Calculated properties

B1 Cs1 Li2 N2 (space group I4/mmm) was studied in PBEsol, where its static permittivity equals 15.2.
PbBi2O3(TeO3) (space group Cmc21) was studied in r2SCAN, where its static permittivity equals 37.8.
silver metaphosphate (AgPO3) (space group P21/c) was studied in r2SCAN+rVV10, where its static permittivity equals 8.9.
Within r2SCAN+rVV10, Cu1 Lu2 Te4 Tl1 (space group R3m) is found to have a static permittivity of 18.1.
Within r2SCAN+rVV10, Al1 Na1 Te2 (space group I4/mcm) is found to have a static permittivity of 14.4.
Cs2TiS3 (space group Cmcm) was studied in r2SCAN, where its static permittivity equals 10.8.
Within r2SCAN+rVV10, Na4CdAs2 (space group R-3m) is found to have a static permittivity of 8.8.
BiCuS2 (space group Cmc21) was studied in r2SCAN, where its static permittivity equals 19.9.
Ca3Sc2Si3O12 (space group Ia-3d) was studied in r2SCAN, where its static permittivity equals 10.8.
lanthanum borate (LaBO3) (space group Pnma) was studied in r2SCAN, where its static permittivity equals 14.1. In the lab, it shows a static permittivity of 12.5 (ceramic, microwave frequency, sintered at about 1200 C).
Br3 Li1 Sn1 (space group P63) was studied in r2SCAN+rVV10, where its static permittivity equals 27.1.
AlTaO4 (space group Pbcn) was studied in HSE06, where its static permittivity equals 32.4.
B3 Be2 O24 P7 (space group C222) was studied in r2SCAN+rVV10, where its static permittivity equals 3.8.
Within HSE06, Au1 O2 Rb1 (space group Cmcm) is found to have a static permittivity of 6.1.
Within r2SCAN, AIS (AgInS2) (space group R-3m) is found to have a static permittivity of 24.7.
Hf3 O9 Ra2 Sr1 (space group P21/c) was studied in r2SCAN, where its static permittivity equals 42.4.
LuPO4 (space group P6222) was studied in r2SCAN, where its static permittivity equals 9.9.
Mo2O6·H2O (space group P-1) was studied in r2SCAN+rVV10, where its static permittivity equals 19.8.
Within r2SCAN, Mg1 O4 Rb2 Si1 (space group I-4) is found to have a static permittivity of 9.7.
F7 Ge1 Lu1 (space group P63/m) was studied in r2SCAN, where its static permittivity equals 6.8.
Within r2SCAN, ordered K0.5NaLi0.5SO4 (space group P-3) is found to have a static permittivity of 7.8.
beta-gallium(III) oxide (space group C2/m) was studied in r2SCAN+rVV10, where its static permittivity equals 10.9. When Ga2O3 (C2/m) is measured, the static permittivity is 9.8.
Within r2SCAN, B3 Ca4 K1 O9 (space group Amm2) is found to have a static permittivity of 25.0.
Within r2SCAN+rVV10, vysotskite (palladium(II) sulfide) is found to have a static permittivity of 20.7.
Within r2SCAN+rVV10, B2 K1 Nb1 O6 (space group Cc) is found to have a static permittivity of 11.4.
langasite-type strontium gallium germanate was studied in r2SCAN, where its static permittivity equals 10.9.
Br6 Pb2 Sn1 (space group C2/m) was studied in r2SCAN+rVV10, where its static permittivity equals 40.4.
Within r2SCAN+rVV10, lead(II) iodide (PbI2) (space group P21/m) is found to have a static permittivity of 22.4. As measured, PbI2 (P-3m1) has a static permittivity of 20.8 (at 0.5 to 1 MHz).
As4 Br1 K1 O6 (space group P6/mmm) was studied in r2SCAN+rVV10, where its static permittivity equals 10.4.
Within r2SCAN, F6 Pb1 Zn1 (space group R-3) is found to have a static permittivity of 7.3.
Na2Be3O4 (space group R32) was studied in r2SCAN, where its static permittivity equals 19.6.
Within r2SCAN, Bi1 Na1 Se2 (space group C2/c) is found to have a static permittivity of 41.8.